We ran HSE on Na replacing Zr in t-ZrO2 (remark: this charge state isn't settled) and found that its d_NN(Na–O) at q = +3 is 2.18 Å, its distance of the Na atom from the lattice site, charge +3 is 0.33 Å, its d_NN(Na–O) at q = +2 is 2.20 Å, its distance of the Na atom from the lattice site, charge +2 is 0.38 Å, its d_NN(Na–O) at q = -1 is 2.25 Å and its distance of the Na atom from the lattice site, charge -1 is 0.07 Å.
When interstitial Na in alpha-quartz SiO2 (P3221) is calculated with DD-RSH-CAM, the d_NN(Na–O) at q = +1 is 2.16 Å and the d_NN(Na–O) at q = 0 is 2.13 Å.
When Na replacing Y in YAG (Al5Y3O12) (Ia-3d) is calculated with HSE (remark: this charge state isn't settled), the d_NN(Na–O) at q = +2 is 2.35 Å, the distance of the Na atom from the lattice site, charge +2 is 0.24 Å, the d_NN(Na–O) at q = +1 is 2.29 Å, the distance of the Na atom from the lattice site, charge +1 is 0.25 Å, the d_NN(Na–O) at q = -1 is 2.34 Å and the distance of the Na atom from the lattice site, charge -1 is 0.10 Å.
When Na replacing Ba in tetragonal perovskite TiBaO3 is calculated with r²SCAN (remark: the perfect host is probably unstable at 0 K), the d_NN(Na–O) at q = +1 is 2.28 Å, the distance of the Na atom from the lattice site, charge +1 is 0.28 Å, the d_NN(Na–O) at q = -1 is 2.52 Å and the distance of the Na atom from the lattice site, charge -1 is 0.34 Å.
When Na at an interstitial site in HfO2 (P4_2/nmc) is calculated with DD-RSH-CAM (remark: this charge state isn't settled), the d_NN(Na–O) at q = -1 is 2.12 Å.
When interstitial Na in rutile TiO2 (P42/mnm) is calculated with r²SCAN, the d_NN(Na–O) at q = +1 is 1.98 Å and the d_NN(Na–O) at q = 0 is 1.98 Å.
We ran DD-RSH-CAM on Na at an interstitial site in bixbyite Sc2O3 (remark: this charge state isn't settled) and found that its d_NN(Na–O) at q = -1 is 2.18 Å and its d_NN(Na–O) at q = -2 is 2.19 Å.
When Na at an interstitial site in ordered Hf0.5Zr0.5O2 (Cmmm) is calculated with DD-RSH-CAM (remark: this charge state isn't settled), the d_NN(Na–O) at q = +1 is 2.02 Å and the d_NN(Na–O) at q = -1 is 2.02 Å.
We ran DD-RSH-CAM on Na at an interstitial site in ceria (CeO2) (remark: this charge state isn't settled) and found that its d_NN(Na–O) at q = +1 is 2.35 Å and its d_NN(Na–O) at q = 0 is 2.37 Å.